Within PET-OMat-S (machine-learned potential), Pb3 Se4 Sn1 (Cm) (remark: doubtful: it includes the strain energy of another functional's geometry) is found to have an energy of mixing from SnSe and PbSe in the Pnma structure of 2.954 meV/atom.